DFT results

[r2SCAN+rVV10] hydroxylated α-cristobalite SiO2(101) (4.9 single silanols/nm²), inhibitor layer of (dimethylamino)trimethylsilane (bound by SiMe3(NMe2) + H* → SiC3H9* + C2H7N), 1.63 nm² cell, 0.6 molecules per nm²: mean Si-O bond length to the surface = 1.67 angstrom, average Bader partial charge of the largest surface-bound fragment of a molecule = 0.88 e, shift in the slab cell's dipole moment on inhibitor coverage, relative to the uninhibited surface (positive end towards vacuum counted as positive) = 0.20 e Å
[r2SCAN+rVV10] a-Ta2O5 (4.7 OH/nm²), inhibitor layer of trimethoxy(propyl)silane (bound by Si(nPr)(OMe)3 + H* → SiC5H13O2* + CH4O), 1.27 nm² cell, 0.8 molecules per nm² (remark: one patch of a glass that a learned potential made; the slab has a lower form): mean Si-O bond length to the surface = 1.60 angstrom, average Bader partial charge of the largest surface-bound fragment of a molecule = 0.88 e, shift in the slab cell's dipole moment on inhibitor coverage, relative to the uninhibited surface (positive end towards vacuum counted as positive) = 0.14 e Å